Computed values

| compound | case | method | IAO-derived charge on the mercury atom [e] | sum of IAO atomic charges over the OH ligand [e] | average net charge per water ligand from IAO population analysis [e] | q_IAO(most positive H) [e] |
|---|---|---|---|---|---|---|
| Hg(OH)(H₂O)₂⁺ (aq) | distorted T-shaped, singlet | ωB97M-V/SMD//B3LYP-D4 with no outer waters | 1.40 | -0.61 | 0.11 | 0.462 |